Computed values

r²SCAN run on Al2NiLi (space group Fm-3m) finished: density = 3.99 g/cm^3, decomposition energy ΔE_d (compound minus competing phases) = -17 meV per atom, cohesive energy E_c = 3.83 eV/atom, D(E_F) = 0.24 per eV per atom
r²SCAN run on V2Bi24O41 (space group P222) finished: density = 8.81 g/cm^3, decomposition energy ΔE_d (compound minus competing phases) = -9 meV per atom, cohesive energy E_c = 4.14 eV/atom
r2SCAN+rVV10 run on Pb2HgCrO6 (space group P-1) finished: density = 7.75 g/cm^3, decomposition energy ΔE_d (compound minus competing phases) = -4 meV per atom, cohesive energy E_c = 4.23 eV/atom
r2SCAN+rVV10 run on Zr2Hf4BeCl12 (space group P1) finished: density = 5.12 g/cm^3, decomposition energy ΔE_d (compound minus competing phases) = -32 meV per atom, cohesive energy E_c = 4.95 eV/atom
r2SCAN+rVV10 run on BiNaSe2 (space group R-3m) finished: density = 6.13 g/cm^3, decomposition energy ΔE_d (compound minus competing phases) = -77 meV per atom, cohesive energy E_c = 3.13 eV/atom [observed: BiNaSe2 (NaCl type, disordered cations, Fm-3m): density = 6.4 g/cm³ (powder, pycnometer)]
r2SCAN+U+rVV10 run on CuNO3 (space group R-3c) finished: density = 4.15 g/cm^3, decomposition energy ΔE_d (compound minus competing phases) = 112 meV per atom
r²SCAN run on Sn2Zr2C (space group P-3m1) finished: density = 7.11 g/cm^3, cohesive energy E_c = 5.58 eV/atom, D(E_F) = 0.878 per eV per atom
r²SCAN run on CuZr (space group P4/nmm) finished: density = 7.42 g/cm^3, decomposition energy ΔE_d (compound minus competing phases) = 40 meV per atom, cohesive energy E_c = 4.92 eV/atom, D(E_F) = 0.59 per eV per atom [observed: CuZr (amorphous): density = 7.3 g/cm³]
r²SCAN run on HfUC2 (space group R-3m) finished: density = 13.11 g/cm^3, decomposition energy ΔE_d (compound minus competing phases) = 16 meV per atom, cohesive energy E_c = 7.42 eV/atom, D(E_F) = 0.56 per eV per atom
r²SCAN run on MgCa2O3 (space group P-3m1) finished: density = 3.45 g/cm^3, decomposition energy ΔE_d (compound minus competing phases) = 80 meV per atom, cohesive energy E_c = 5.46 eV/atom
r²SCAN run on Pt3NiTa2 (space group Pmmm) finished: density = 18.39 g/cm^3, decomposition energy ΔE_d (compound minus competing phases) = 32 meV per atom, cohesive energy E_c = 6.94 eV/atom, D(E_F) = 0.53 per eV per atom
r²SCAN run on Ga5CoTi (space group P4/mmm) finished: density = 7.24 g/cm^3, decomposition energy ΔE_d (compound minus competing phases) = -7 meV per atom, cohesive energy E_c = 3.69 eV/atom, D(E_F) = 0.35 per eV per atom
r²SCAN run on Pt4K2H (space group R3m) finished: density = 11.70 g/cm^3, cohesive energy E_c = 4.08 eV/atom, D(E_F) = 0.283 per eV per atom
r²SCAN run on Ga2O3 (space group Ia-3) finished: density = 6.26 g/cm^3, decomposition energy ΔE_d (compound minus competing phases) = 34 meV per atom, cohesive energy E_c = 4.89 eV/atom [observed: Ga2O3 (α (corundum type), R-3c): density = 6.4762 g/cm³ (297 K, X-ray density); Ga2O3 (β, monoclinic, C2/m): cohesive energy = 4.9031 eV per atom (0 K)]
r²SCAN run on HfSiS (space group P4/nmm) finished: density = 7.96 g/cm^3, decomposition energy ΔE_d (compound minus competing phases) = -78 meV per atom, cohesive energy E_c = 5.95 eV/atom, D(E_F) = 0.12 per eV per atom
r²SCAN run on Al2RuNi2Te (space group P4/nmm) finished: density = 6.79 g/cm^3, decomposition energy ΔE_d (compound minus competing phases) = 111 meV per atom, cohesive energy E_c = 4.67 eV/atom, D(E_F) = 0.57 per eV per atom